Calculated properties

Q: What does LAK on r2SCAN geometries give for an O atom (bonded to 2 In and 2 Zn; 2.90 Å from the defect) at two interstitial H from a split H2 (charge 0; as one H on metal and a hydroxyl; the metals nearest to either H are Zn at 1.7 Å, Zn at 1.8 Å, Zn at 2.2 Å, In at 2.6 Å and In at 2.8 Å) in amorphous In-Ga-Zn oxide (In:Ga:Zn = 2:1:3) (remark: such values missed their lab check; a learned potential made the glass)?
A: The quadrupole coupling C_Q of ¹⁷O is 1.10 MHz.

Task: estimate the LAK on r2SCAN geometries result for an O atom (bonded to 2 Ga and 1 Zn; 3.18 Å from the defect) at an O vacancy (charge 0; the missing O was bonded to 1 Ga and 3 Zn; nearest metals Zn at 1.4 Å, Zn at 1.8 Å, Zn at 2.1 Å, Ga at 2.2 Å and Ga at 3.5 Å) in amorphous Ga-Zn oxide (Ga:Zn = 1:1) (remark: such values missed their lab check; a learned potential made the glass).
Answer: quadrupole coupling C_Q of ¹⁷O 4.85 MHz

Q: What does r²SCAN give for an O atom (bonded to 2 Ga and 1 Zn; 3.09 Å from the defect) at an O vacancy (charge +2; the missing O was bonded to 2 Ga and 2 Zn; nearest metals Ga at 2.1 Å, Zn at 2.2 Å, Ga at 2.4 Å, Ga at 3.5 Å and Zn at 3.5 Å) in Ga-Zn-O in the amorphous phase (Ga:Zn at. ratio 2:1) (remark: such values missed their lab check; a learned potential made the glass; includes a lasting rearrangement of the glass; the sign means little, as η is near 1)?
A: The quadrupole coupling C_Q of ¹⁷O is -4.75 MHz and the field-gradient asymmetry η is 0.95.

Q: What does LAK on r2SCAN geometries give for an O atom (bonded to 2 In, 1 Ga and 1 Zn; 3.66 Å from the defect) at an O vacancy holding one H (charge -1; as H on metal; the missing O was bonded to 3 In and 1 Zn; nearest metals In at 2.1 Å, In at 2.1 Å, In at 2.4 Å, Zn at 2.4 Å and Zn at 3.0 Å) in InGaZnO₄ (amorphous) (remark: such values missed their lab check; a learned potential made the glass; it may ionize in a larger cell; metals trap two of the electrons, and in HSE06 such forms are almost never as stable as charge +1)?
A: The quadrupole coupling C_Q of ¹⁷O is -3.38 MHz.